Computed values

compound & symmetry & case & theory & result & experiment \\
\hline
2H-tantalum disulphide & - & uniaxial [11-20] strain of +3%, laterally clamped & LDA & density of states within about 0.2 eV of the Fermi level 0.807 states/eV per atom; energy relative to the unstrained cell 9.958 meV/atom; uniaxial stress, positive in tension 5.859 GPa & - \\
hexagonal Ta2SiB & P63/mmc & - & HSE06 & density of states within about 0.2 eV of the Fermi level 0.343 states/eV per atom & - \\
cubic CdAuSn & F-43m & - & LDA & density of states within about 0.2 eV of the Fermi level 0.298 states/eV per atom; mean Fermi velocity 11.26 10⁵ m/s & - \\
AgAl7 & C2/m & on the lattice of CuAl7 & AM05 & density of states within about 0.2 eV of the Fermi level 0.366 states/eV per atom & - \\
L12 Fe3Pt & Pm-3m & -2.4% biaxial strain in the (110) plane & LDA (VWN) & density of states within about 0.2 eV of the Fermi level 1.193 states/eV per atom; mean Fermi velocity 2.896 10⁵ m/s; spin polarisation near the Fermi level -45.85 %; largest spin moment on one atom 2.657 μB & unstrained Fe3Pt (Cu3Au type, Pm-3m): ordered moment = 2.7 μB (for Fe, 4.2 K, atomically ordered) \\
rhombohedral Ti2GaS & R3m & - & BEEF-vdW & density of states within about 0.2 eV of the Fermi level 0.797 states/eV per atom; mean Fermi velocity 2.482 10⁵ m/s & - \\
Sc2HfN3 & P-3m1 & - & PBEsol+SOC & density of states within about 0.2 eV of the Fermi level 0.180 states/eV per atom & - \\
cubic Pd7Al & Fm-3m & fixed Ag7Al cell & PBEsol & density of states within about 0.2 eV of the Fermi level 1.546 states/eV per atom & - \\